formula  symmetry  case  theory  remark  ω_max(Γ) [cm^-1]
RePd2  Cmcm, no. 63  -  HSE06  without LO-TO splitting  249
TiNiAs  P63/mmc, no. 194  -  r2SCAN  doubtful: it relaxed to a cell whose proportions differ from the given one's by over 8%; without LO-TO splitting  349
KTlH2Cl4  I422, no. 97  -  PET-MAD-S 1.6 (machine-learned potential)  without LO-TO splitting  818
RuIrNi2Si8  P4/mmm, no. 123  -  PET-OMat-S (machine-learned potential)  without LO-TO splitting  403
BaAl2Sn3  P6/mmm, no. 191  -  PBEsol  doubtful: it relaxed to a cell whose proportions differ from the given one's by over 8%; without LO-TO splitting  241
NiAs-type magnesium telluride  -  +3% (11-20) biaxial strain, out-of-plane dimension fixed  PBEsol  without LO-TO splitting  285
LiNbO3-type NiPbO3  -  -  PBEsol  doubtful: the cells may be in different spin or electronic states, so their differences needn't come from the stated change; without LO-TO splitting  515
RbPbTlBr6  P312  -  PBEsol  without LO-TO splitting  145